CoPt5Ni4 (P4/mmm), (110) surface, 5.7 Å film | r2SCAN meta-GGA | density of states N(E) averaged over approximately EF ± 0.2 eV: 0.928 states/eV per atom | spin polarisation in the vicinity of the Fermi level: -66.57 % | highest spin moment of any atom: 2.295 μ_B
(100)-oriented WRh surface (Pmma, No. 51), t_film = 6.6 Å | r2SCAN meta-GGA | density of states N(E) averaged over approximately EF ± 0.2 eV: 0.941 states/eV per atom
Ta2AuAl (I4/mmm), (100) surface, 7.8 Å film | r²SCAN+SOC | density of states N(E) averaged over approximately EF ± 0.2 eV: 0.661 states/eV per atom
(110)-oriented Li2MgIn surface (Fm-3m, No. 225), t_film = 14.1 Å | HSE12s+SOC | density of states N(E) averaged over approximately EF ± 0.2 eV: 0.363 states/eV per atom